According to r²SCAN, Cr1 La2 O6 in C2/c, no. 15 has a magnetic moment of 0.0 μB per atom.
According to r2SCAN+rVV10, CuZrTaS5 in P21/m has a magnetic moment of 0.0 μB per atom.
According to r2SCAN+rVV10, Sn2TeBr2 in P-3m1 has a magnetic moment of 0.0 μB per atom.
At the r2SCAN+rVV10 level, PbAl2Te4 in I422 shows a magnetic moment of 0.0 μB per atom.
According to r²SCAN, Ca1 F6 Ga2 in P2₁/c, no. 14 has a magnetic moment of 0.0 μB per atom.
According to r²SCAN, Be1 Zn1 Zr1 in P6₃mc, no. 186 has a magnetic moment of 0.0 μB per atom.
According to r2SCAN+U, Mg1 O2 V1 in P4/mmm, no. 123 has a magnetic moment of 0.0 μB per atom.
At the r²SCAN level, O9 P2 Sr4 Ti5 in P4/mbm, no. 127 (remark: the magnetic order is undecided) shows a magnetic moment of 0.0 μB per atom.
At the r²SCAN level, Bi2 Br1 Li1 Sr1 in I4/mmm, no. 139 shows a magnetic moment of 0.0 μB per atom.
At the r2SCAN+rVV10 level, rock-salt LuBi shows a magnetic moment of 0.0 μB per atom.
According to r2SCAN+rVV10, F3 P1 S1 in P3̄m1, no. 164 has a magnetic moment of 0.0 μB per atom.
According to r²SCAN, Ac1 Sn4 in Cmmm, no. 65 has a magnetic moment of 0.0 μB per atom.
According to r²SCAN, L12 Pt3Ag in Pm-3m has a magnetic moment of 0.0 μB per atom.
At the r²SCAN level, Na1 P1 S2 Y2 in P3̄m1, no. 164 shows a magnetic moment of 0.0 μB per atom.
According to r2SCAN+rVV10, Se1 Th1 in P4/nmm, no. 129 has a magnetic moment of 0.0 μB per atom.
According to r²SCAN, Li2 Ni2 O5 Ti1 in C2/m, no. 12 has a magnetic moment of 0.0 μB per atom.
At the r²SCAN level, Zr4CON2 in I4/mmm shows a magnetic moment of 0.0 μB per atom.
At the r2SCAN+rVV10 level, Ge2 Hf1 Se1 Te4 in Cmcm, no. 63 shows a magnetic moment of 0.0 μB per atom.
According to HSE06, BeIn2O4 in I4/mmm has a magnetic moment of 0.0 μB per atom.
At the r²SCAN level, Ba2 H6 Pt1 in Fm3̄m, no. 225 shows a magnetic moment of 0.0 μB per atom.
According to r²SCAN, BaCaCu2P2 in P-3m1 has a magnetic moment of 0.0 μB per atom.
At the r2SCAN+D4 level, TiO(SO4) in P4/n shows a magnetic moment of 0.0 μB per atom.
According to r2SCAN+rVV10, Na1 Sc4 Se5 in R3̄m, no. 166 has a magnetic moment of 0.0 μB per atom.
According to r2SCAN+rVV10, Ca1 Na2 S4 Ti1 in C2, no. 5 has a magnetic moment of 0.0 μB per atom.
According to r²SCAN, Ag2 F3 H1 in P1̄, no. 2 has a magnetic moment of 0.0 μB per atom.
At the r²SCAN level, Li3RhAl2 in Amm2 shows a magnetic moment of 0.0 μB per atom.
At the r2SCAN+rVV10 level, Cs2TaO3F in Cmmm shows a magnetic moment of 0.0 μB per atom.
At the r²SCAN level, YbF2 in P-62m shows a magnetic moment of 0.0 μB per atom.
At the PBEsol level, Cs1 P2 Pd2 in I4/mmm, no. 139 shows a magnetic moment of 0.0 μB per atom.
According to HSE06, As1 Au1 Mg1 in Cmcm, no. 63 has a magnetic moment of 0.0 μB per atom.
According to r²SCAN, F1 O6 P2 Y1 in Cmcm, no. 63 has a magnetic moment of 0.0 μB per atom.
According to r2SCAN+rVV10, NiAs-type TiSe has a magnetic moment of 0.0 μB per atom.